First-principles data

## orthorhombic LiGaSeS [I212121, #24], +0.75% biaxial strain in the (001) plane
r²SCAN results
remark: without LO-TO splitting
ω_max(Γ): 352 cm^-1

## rhombohedral BaTiF6 (barium fluorotitanate) [R-3m, #166], -1.2% uniaxial strain along [11-20]
r²SCAN results
volume per atom: 14.2 Å3/atom

## tetragonal Sc-Zr compound ScZr3 [P4/mmm, #123]
r2SCAN+SOC results
volume per atom: 23.7 Å3/atom

## Ba5Bi2OSe [P4/mmm]
r²SCAN results
electron effective mass m*: 0.25 mₑ